Computed values

* P substituting for Ni at the Σ5 (310)[001] symmetric tilt grain boundary in CsCl-type NiAl, 1.29 solute atoms per nm²: r²SCAN minimum P-Ni distance 2.14 Å, minimum P-Al distance 2.34 Å, change in grain boundary normal expansion with respect to the clean boundary 0.09 Å